Calculated properties

compound & space group & system & theory & remark & result & experimental value \\
\hline
TiV4MoO9 & #143 & - & hybrid DFT (HSE06) & - & net moment 0.13 μB per atom & - \\
ScPd7 & #225 & - & DFT (r2SCAN) & - & net moment 0.00 μB per atom & - \\
RbScO2 & #194 & - & r2SCAN+rVV10 & - & shear modulus 65 GPa; Young's modulus 164 GPa & - \\
Ti7In2Ga2B8 & #187 & (0001) surface plane & DFT (r2SCAN) & - & work function 4.19 eV & - \\
Mn3O2(TeO3)2 & #5 & - & r2SCAN+U+rVV10 & - & energy of formation -1.61 eV per atom & - \\
Cu11MgHg6Sn5BTe24 & #1 & - & HSEsol & - & volume 28.9 Å³ per atom & - \\
NiCoRh4O8 & #216 & (311) surface plane & DFT (r2SCAN) & may be polar & surface energy 1.67 J/m² & - \\
LiTa4Os5 & #12 & (201) surface plane & DFT (r2SCAN) & - & work function 4.49 eV & - \\
Ba3GeI2 & #12 & - & hybrid DFT (HSE06) & - & computed band gap 0.65 eV & - \\
Rb5YBi4Te2Se8 & #166 & - & r2SCAN+rVV10 & - & energy of formation -1.06 eV per atom & - \\
Y6Zr3O13Cl2F2 & #166 & (0001) surface plane & r2SCAN+rVV10 & - & surface energy 0.15 J/m² & - \\
Ba2LaC10O3 & P21/c & - & DFT (r2SCAN) & - & computed band gap 0.00 eV & - \\
ZnGa2SiAs4 & #111 & - & G0W0 with spin-orbit coupling & - & computed band gap 1.12 eV & - \\
InAsTe3 & #11 & - & hybrid DFT (HSE06) & - & computed band gap 0.10 eV & - \\
Ni2GaSb2 & #164 & - & DFT (r2SCAN) & - & density 7.02 g/cm³; energy above competing phases 86 meV/atom; cohesive energy 3.65 eV/atom; states at Fermi level 0.41 per eV per atom & - \\
kagome CoSn & - & - & DFT (r2SCAN) & - & density 8.61 g/cm³; energy above competing phases 56 meV/atom; cohesive energy 3.90 eV/atom; states at Fermi level 0.49 per eV per atom & - \\
TlCrGeSeS3 & #11 & - & DFT (r2SCAN) & - & volume 23.5 Å³ per atom & - \\
pentatungsten trisilicide & #129 & - & DFT (r2SCAN) & - & density 14.38 g/cm³; energy above competing phases 4 meV/atom; states at Fermi level 0.24 per eV per atom & W5Si3 (I4/mcm): density 14.4 g/cm³ (298 K) \\
FePt2 & #139 & (001) surface plane & DFT (r2SCAN) & - & surface energy 1.58 J/m² & - \\
CeCoC2 & Amm2 & - & DFT (r2SCAN) & - & shear modulus 88 GPa; Young's modulus 221 GPa & - \\
Cs2Sr3Ti4O11F2 & #42 & - & hybrid DFT (HSE06) & - & computed least direct gap 4.08 eV & - \\
Zr3AlGe2Si3 & #63 & (133) surface plane & DFT (r2SCAN) & - & surface energy 1.59 J/m² & - \\
CsNi16Al10Te2 & #123 & - & DFT (PBEsol) & - & bulk modulus 92 GPa & - \\
Bi4AuMo2ReO16 & P2 & - & DFT (r2SCAN) & - & energy of formation -1.59 eV per atom & - \\